## 3C-SiC (space group F4̄3m), Sᵢ, at the energy minimum of the migration path
HSE06 results
remark: not checked against measurements
minimum eigenvalue of the elastic dipole tensor P(q = +2), electron chemical potential at the VBM (positive for a defect that expands the host): 19.7 eV
middle principal elastic dipole moment at charge +2, Fermi level at VBM (sign convention: positive expands the crystal): 23.4 eV
P_1 in the +2 charge state for E_F = E_v (elastic dipole principal values ordered P_1 ≥ P_2 ≥ P_3, positive for dilatation of the crystal): 44.8 eV